Simulation summary

compound; space group; system; functional; remark; result
Al–amidinate cleavage on Al/Ru-terminated RuAl(110) (Al(CH₃CH(CH₂)CH₃)2(Me-amd)* → Al(CH₃CH(CH₂)CH₃)2* + Me-amd*); -; Me-amd: N,N'-dimethylacetamidinate; optB88-vdW//rev-vdW-DF2; the same calculation in rev-vdW-DF2 missed its lab check; "forward barrier E_a,fwd, referenced to the adsorbed reactant 0.49 eV; TS energy vs. gas-phase reactant -2.09 eV"
diamond-cubic Ge; Fd-3m; C on Ge's site next to S on Ge's site, net spin 1 μB at charge +1 and 0 μB at charge 0; HISS; such values missed their lab check; "PL FWHM (0 K, electron capture, initial charge +1) 0.14 eV; PL band width W(0 K) for hole capture by the 0 state 0.14 eV"